Calculated properties

formula  space group  system  theory  remark  result
Si antisite (Ni site, 5.0 Å below the surface) in Ni/Si-terminated NiSi(010)  -  unit cell with b < a < c  RPBE on rescaled rev-vdW-DF2 geometries  the same calculation in rev-vdW-DF2 missed its lab check on pure metals  Si-for-Ni substitutional energy E_subst (reference states: pure solid Si, pure ferromagnetic solid Ni) 2.47 eV
o-HfO2  #29  interstitial N atom (N_i)  HSE06  a lower state may be missing; this method missed its lab check on levels  no-phonon line energy for electron trapping by the defect in charge state 0 3.39 eV; relaxation energy E_rel (electron capture, initial charge 0) 1.41 eV; Eem (radiative e⁻ capture, initial charge 0) 1.98 eV; emission linewidth at 300 K for electron capture by the 0 charge state 0.80 eV
AlMe3 adsorbed on amorphous SiO2 with 4.1 OH per nm²  -  0.69 intact molecules per nm²  RPA@PBEsol//r2SCAN+rVV10  not checked against measurements; one small patch, and a learned potential made the glass; counts from the monomer, though the vapour can be largely dimers; the surface is metastable, as it has a lower form; at best metastable, as a reacted form is lower in r2SCAN+rVV10  energy of adsorption, negative when adsorption is favorable -0.93 eV
O-vacancy defect in an a-In-Ga-O film composition of In:Ga = 1:1 (atomic)  -  sample average  HSE06  a learned potential made the glass; not checked against measurements  percolation threshold energy for long-range hopping above the most stable site, charge state +2 1.44 eV